Computed values

Within WC, TiVCN (P3m1) is found to have a density of states within about 0.2 eV of the Fermi level of 0.297 states/eV per atom and a mean Fermi velocity of 3.321 10⁵ m/s. rock-salt ScSb (Fm-3m) was studied in r2SCAN, where its density of states within about 0.2 eV of the Fermi level equals 0.145 states/eV per atom, its Drude plasma energy (mean over directions) equals 2.644 eV and its resistivity times mean free path, ρλ (mean over directions) equals 49.24 10⁻¹⁶ Ω m². ordered NaI<sub>0.25</sub>Cl<sub>0.75</sub> (Pm-3m) was studied in PW91 (remark: doubtful: it includes the strain energy of another functional's geometry), where its energy of mixing from NaCl and NaI in the Fm-3m structure equals 51.85 meV/atom. Within r2SCAN, ordered Ge<sub>0.25</sub>Si<sub>0.75</sub> (P3m1) is found to have a volume of 20.7 Å³/atom. Within HSE06, Ag<sub>2</sub>S (Pn-3m) is found to have a calculated smallest direct gap of 2.469 eV. In experiments on Ag2S (monoclinic, P21/c), the band gap is 1.0 eV. Within MACE-MPA-0 (machine-learned potential), MoV<sub>2</sub> (Fd-3m) is found to have a longitudinal speed of sound in a polycrystal of 6.323 km/s, a transverse speed of sound in a polycrystal of 3.083 km/s and an elastic Debye temperature of 425.8 K. Within HSE06, half-Heusler LuPtSb (F-43m) is found to have a calculated smallest direct gap of 0.610 eV. Within PBEsol, AgAlS2 (P3m1) (+1.5% uniaxial strain along [0001]) is found to have a bulk modulus of 84 GPa.